DFT results

[r2SCAN+U] Ra₃MnNb₂O₉ (P3̄m1, no. 164): net spin moment = 0.00 Bohr magnetons per atom
[r²SCAN] Y₆NiSi₂S₁₄ (P3, no. 143): net spin moment = 0.09 Bohr magnetons per atom
[r²SCAN] Y3CoAl3 (C2/m): net spin moment = 0.00 Bohr magnetons per atom
[r²SCAN] Rb3Li2CuF9 (P-3m1): net spin moment = 0.07 Bohr magnetons per atom
[r²SCAN] NbNiZn₂ (I4/mmm, no. 139): net spin moment = 0.17 Bohr magnetons per atom
[r2SCAN+U+rVV10] Cs2MnCl5 (I4mm): net spin moment = 0.50 Bohr magnetons per atom
[r2SCAN+U] Cs₂CrF₆ (Fm3̄m, no. 225): net spin moment = 0.22 Bohr magnetons per atom
[r²SCAN] Sc₁₁Fe₄ (Fm3̄m, no. 225): net spin moment = 0.14 Bohr magnetons per atom
[r²SCAN] VMnRhIr (Pmmm, no. 47): net spin moment = 0.53 Bohr magnetons per atom
[r2SCAN+U] CdIn₂UCl₈ (P2/m, no. 10): net spin moment = 0.17 Bohr magnetons per atom
[r2SCAN+U] Bi₂FeF₁₁ (Ibam, no. 72): net spin moment = 0.00 Bohr magnetons per atom
[r2SCAN+U] Rb₃CuCd₂F₉ (C2/m, no. 12): net spin moment = 0.00 Bohr magnetons per atom
[r²SCAN] Y3FeC3 (Cmcm): net spin moment = 0.00 Bohr magnetons per atom
[r²SCAN] CrSbSe (P2₁3, no. 198): net spin moment = 1.00 Bohr magnetons per atom
[r2SCAN+U] BaFePuO₆ (P3̄1c, no. 163): net spin moment = 0.67 Bohr magnetons per atom
[r2SCAN+rVV10] La₂CoN (Immm, no. 71): net spin moment = 0.00 Bohr magnetons per atom
[r²SCAN] TaCoPd (Cmcm): net spin moment = 0.00 Bohr magnetons per atom
[r2SCAN+rVV10] C₂₄H₂₄Cl₆Cu₂N₄O₈ (P1̄, no. 2): net spin moment = 0.00 Bohr magnetons per atom
[r2SCAN+rVV10] Ag₆TcCl₁₂ (R3̄, no. 148): net spin moment = 0.00 Bohr magnetons per atom
[r²SCAN] Zr4TiAl3 (Pmma): net spin moment = 0.00 Bohr magnetons per atom
[r²SCAN] RuCu₄Zn₅ (Pmmm, no. 47): net spin moment = 0.00 Bohr magnetons per atom
[r²SCAN] CaPuIrO₆ (P3̄1c, no. 163): net spin moment = 0.00 Bohr magnetons per atom
[r2SCAN+rVV10] VSbSe₃ (Pnma, no. 62): net spin moment = 0.40 Bohr magnetons per atom
[r²SCAN] Co₂NiGa₄ (I4/mmm, no. 139): net spin moment = 0.00 Bohr magnetons per atom
[r²SCAN] Mg₂HfNi₉ (R3̄m, no. 166): net spin moment = 0.23 Bohr magnetons per atom
[r²SCAN] Sr₆PuO₈ (Fm3̄m, no. 225): net spin moment = 0.00 Bohr magnetons per atom
[r²SCAN] K₂LiAgF₆ (Fm3̄m, no. 225): net spin moment = 0.00 Bohr magnetons per atom
[r²SCAN] MnCo₃Al₂ (P3̄m1, no. 164): net spin moment = 0.00 Bohr magnetons per atom
[r2SCAN+rVV10] FeVTe₄ (Pmn2₁, no. 31): net spin moment = 0.14 Bohr magnetons per atom
[r2SCAN+rVV10] C6H6CeNO8S (P-1): net spin moment = 0.04 Bohr magnetons per atom
[r2SCAN+U] Ba₂VO₃F (Pmmn, no. 59): net spin moment = 0.00 Bohr magnetons per atom
[r2SCAN+rVV10] C₈H₁₆MnN₆O₈ (P2₁/c, no. 14): net spin moment = 0.13 Bohr magnetons per atom